Simulation summary

crystal & symmetry & system & method & remark & result \\
\hline
InP(110) (clean surface) & - & surface In atom (bonded to 3 P, and to N of the adsorbate; 0.2 Å below the adsorbate-free surface's top heavy atom; one of 2 alike) beside reacted Sn(NMe2)4 (split into C6H18N3Sn (on In) and C2H6N (on P)), surface coverage 0.68 nm⁻² & r2SCAN+rVV10 & other products may be lower & shortest In-P bond distance 2.53 Å; longest In-P bond distance 2.58 Å; In(surface)-N(adsorbate) bond distance 2.23 Å \\
tetragonal zirconium silicate & #141 & P$_{Si}$-V$_{Zr}$, charge 0, spin 1/2, about C1 symmetry, nucleus: Si with 4 O at 1.63 Å, 3.46 Å from the atom with the most spin & r2SCAN on HSE06 geometries & this charge is never the stable one & site spin magnetisation (Voronoi-cell integration) 0.000 electrons \\
breaking of the Si-Ge bond in a cluster model of SiGe, SiH$_2$(GeH$_3$)-GeH$_3$, on reaction with OH⁻ in the aqueous phase & - & no further explicit waters, etchant at 1 mol/L, associative path & ωB97M-V/C-PCM//B3LYP-D4 & this method missed its lab check; with so few waters the barrier may be far off; ωB97M-V's barriers for Ge and SiGe are far above those from measured etch rates & Δ‡G at 25 °C (greatest increase from the reactants or any preceding local minimum) 28.0 kJ/mol; log10 of the per-bond transition state theory rate in s⁻¹ at 25 °C in 1 M etchant 7.9 \\
reaction IrCp(CO)2* → Ir(CO)2* + (Cp)* on Ir(211) precovered with 7.7 O per nm² & - & surface cell area 1.82 nm² & optB88-vdW//rev-vdW-DF2 & the same calculation in rev-vdW-DF2 missed its lab check on clean surfaces' barriers; an adsorbed state may be short-lived; the barrier may be too high, as the path starts above the reactants' lowest state; no saddle was found on the path & peak energy of the proposed reaction pathway with respect to the adsorbed reactant 0.36 eV \\